Task: estimate the revTPSS result for Mn2AgSnSe4 (I-42m).
Answer: average DOS within approximately ±0.2 eV of the Fermi level 0.559 states/eV per atom and maximum local spin moment 4.123 μB

Q: What does rev-vdW-DF2 give for Ge3Bi2Se6 (R3m, No. 160) (at 0.5 gigapascals)?
A: The mean atomic volume is 25.4 Å³ per atom.

Task: estimate the DFT (PBEsol) result for Pd8Ni3Pt (P1) (+1.6% uniaxial strain along [100], other dimensions held).
Answer: average nearest-neighbor distance ⟨d_NN⟩ 2.604 Å, d_min(Pt–first shell) 2.578 Å and longest Pt–neighbour distance in the first coordination sphere 2.971 Å

Q: What does r2SCAN meta-GGA give for Ba3Bi2As4 (C2/c, No. 15)?
A: The directionally averaged hole effective mass (harmonic mean) is 0.450 m₀.